Calculated properties

We ran r2SCAN+rVV10 on Nb5S8 (space group C2/m, No. 12) and found that its mean Bader atomic volume of niobium is 13.2 Å^3 and its mean Bader atomic volume of sulfur is 21.4 Å^3.

We ran r2SCAN meta-GGA on MgAu14Ga (space group P4/mmm, No. 123) and found that its mean Bader atomic volume of magnesium is 5.5 Å^3, its mean Bader atomic volume of gold is 18.5 Å^3 and its mean Bader atomic volume of gallium is 12.8 Å^3.

We ran r2SCAN+rVV10 on C22H24O4S2 (space group P-1) and found that its mean Bader atomic volume of carbon is 9.7 Å^3, its mean Bader atomic volume of hydrogen is 6.4 Å^3, its mean Bader atomic volume of oxygen is 16.9 Å^3 and its mean Bader atomic volume of sulfur is 25.0 Å^3.

We ran r2SCAN+rVV10 on C7H5N (space group C2/c) and found that its mean Bader atomic volume of carbon is 11.9 Å^3, its mean Bader atomic volume of hydrogen is 5.9 Å^3 and its mean Bader atomic volume of nitrogen is 16.1 Å^3.